DFT results

DFT (r2SCAN) gives BaBiHf7O16 in P1 a bulk modulus B0 of 181 GPa.

r2SCAN+rVV10 gives In5Se in C2/m a bulk modulus B0 of 37 GPa.

DFT (PBEsol) gives GaZn3Sr in I4mm, tetragonal a bulk modulus B0 of 60 GPa.

DFT (r2SCAN) predicts that InMn3C in Pm-3m, cubic has a bulk modulus B0 of 114 GPa.